According to r²SCAN+rVV10, S-covered Cu(100) at a coverage of 11.8 S atoms/nm², starting from the clean surface (surface unit cell of 1.01 nm²) (remark: a rebuilt layer, which a real surface needn't reach; from a provisional projection) has an ICOHP_avg,before of retained Cu–Cu back bonds for surface Cu that ends up bonded to 1 added S of -0.82 eV and an avg. ICOHP (Cu–Cu back bonds, intact), after modification, surface Cu bound to 1 added S of -0.83 eV.